Computed values

Q: What does r²SCAN give for Cr₂MnC₂ (No. 62)?
A: The largest site-resolved magnetic moment is 2.17 Bohr magnetons, the saturation magnetic polarisation Js is 0.00 T and the absolute value of the spin polarization at EF is 0.00 %.

Task: estimate the GGA-PBEsol result for SrCa₃Y₂Hf₈Zn₃Te₆ (No. 139).
Answer: E_form -0.87 eV per atom

Q: What does r²SCAN give for HfNi₁₀ZnGa₈ (No. 87)?
A: The bulk modulus B is 173 GPa.

Q: What does HSE give for KLaBi₂O₅ (No. 62)?
A: The computed smallest direct band-gap energy Eg,dir is 3.02 eV and the computed band gap with SOC is 2.96 eV.

Q: What does r²SCAN give for HfSnO₄ (No. 14)?
A: The ρ is 8.10 g/cm3 and the cohesive energy is 6.30 eV per atom.

Task: estimate the r2SCAN+rVV10 result for Ca₃BiI₃ (No. 11).
Answer: ρ 4.48 g/cm3, energy above the lowest-energy combination of other phases 13 meV/atom and cohesive energy 3.52 eV per atom

Task: estimate the r2SCAN+rVV10 result for GaSb₃O₆(PO₄)₂ (No. 166).
Answer: modulus of rigidity (G) 65 GPa and elastic modulus (E) 170 GPa

Task: estimate the HSE result for CaSn₃O₇ (No. 2).
Answer: computed smallest direct band-gap energy Eg,dir 3.15 eV and computed band gap with SOC 2.99 eV

Q: What does HSE give for poitevinite (CuSO₄·H₂O)?
A: The computed band gap Eg is 4.21 eV.

Task: estimate the r²SCAN result for monoclinic thallium gallium sulfide.
Answer: magnetic moment per atom 0.00 μ_B/atom

Task: estimate the rev-vdW-DF2 result for Pr₂CI₂ (No. 164).
Answer: ρ 6.04 g/cm3 and energy above the lowest-energy combination of other phases 132 meV/atom

Q: What does r²SCAN give for Nb₁₁WSi₁₁B (001) (No. 38)?
A: The surface energy per unit area is 1.74 J m⁻².

Task: estimate the r²SCAN result for Ti6Nb21C26 (Fm-3m).
Answer: mean atomic volume 11.2 Å^3/atom

Task: estimate the r²SCAN result for Gd2W4O15 (P21/c) (remark: the magnetic order is undecided).
Answer: largest site-resolved magnetic moment 6.87 Bohr magnetons, saturation magnetic polarisation Js 0.00 T and ferromagnetic stabilization energy relative to the lowest competing magnetic order 0.0 meV per magnetic atom

Task: estimate the r2SCAN+rVV10 result for RbPb₂BiSe₄ (No. 166).
Answer: mean atomic volume 30.7 Å^3/atom

Q: What does r2SCAN+rVV10 give for CsGe₄BSe₁₀ (No. 82)?
A: The ρ is 3.65 g/cm3, the energy above the lowest-energy combination of other phases is 29 meV/atom and the cohesive energy is 3.56 eV per atom.

Q: What does r²SCAN give for KSiAsTe (No. 14)?
A: The ρ is 3.41 g/cm3, the energy above the lowest-energy combination of other phases is 95 meV/atom and the cohesive energy is 3.20 eV per atom.

Task: estimate the r2SCAN+rVV10 result for LiNbSeS (No. 160).
Answer: mean atomic volume 16.9 Å^3/atom

Task: estimate the r²SCAN result for Ni₂Sb (No. 164).
Answer: ρ 7.85 g/cm3, energy above the lowest-energy combination of other phases 120 meV/atom, cohesive energy 4.00 eV per atom and total density of states (TDOS) at EF 0.96 per eV per atom

Task: estimate the RPBE result for the (010) surface of Er3Ru2GaGe2 (Cmc21).
Answer: N adsorption energy (RPBE) -0.52 eV

Q: What does r²SCAN give for ordered Sn₀.₁Ge₀.₉ (No. 2)?
A: The E_form is 0.01 eV per atom.

Q: What does the study of doping limits (r2SCAN, against HSE06's band edges) give for CsInO2 (R-3m)?
A: The lowest Fermi level attainable by p-type doping, referenced to the VBM is 1.01 eV and the n-type Fermi-level pinning position below the conduction band edge is 1.04 eV.

Q: What does HSE give for aluminium arsenate (No. 13)?
A: The computed smallest direct band-gap energy Eg,dir is 4.68 eV and the computed band gap with SOC is 4.68 eV.

Q: What does r²SCAN give for NaLuPt6Au2B2 (P6/mmm)?
A: The ρ is 15.03 g/cm3, the energy above the lowest-energy combination of other phases is 23 meV/atom, the cohesive energy is 5.49 eV per atom and the total density of states (TDOS) at EF is 0.23 per eV per atom.

Task: estimate the r2SCAN+U, at the ground state's structure result for Ba₂YAlO₅ (No. 11).
Answer: estimated energy separation from the Ce³⁺ 5d state to the conduction band minimum -0.14 eV

Task: estimate the r2SCAN+rVV10 result for GaTe (R-3m).
Answer: E_form -0.41 eV per atom
Measurements on GaTe (C2/m) find a formation enthalpy of -78 kJ/mol (298 K, calorimetry).

Task: estimate the r2SCAN+rVV10 result for K₂HgTe (111) (No. 225).
Answer: surface energy per unit area 0.29 J m⁻²

Task: estimate the r²SCAN result for Zr₃N (112̄3) (No. 167).
Answer: surface energy per unit area 1.84 J m⁻²

Task: estimate the r²SCAN result for K₈Ba₇Nb₈PoS₃₂ (No. 1).
Answer: computed band gap with SOC 1.85 eV

Task: estimate the LDA result for Pd₁₇Se₁₅ (No. 221).
Answer: ρ 8.60 g/cm3, energy above the lowest-energy combination of other phases -19 meV/atom and total density of states (TDOS) at EF 0.53 per eV per atom
Measurements on it find a density of 8.33 g/cm³ (palladseite, calculated from X-ray cell).

Task: estimate the r²SCAN result for NFO (No. 91).
Answer: computed band gap Eg 1.09 eV

Task: estimate the r²SCAN result for ZrVSi (001) (No. 129).
Answer: surface energy per unit area 2.09 J m⁻²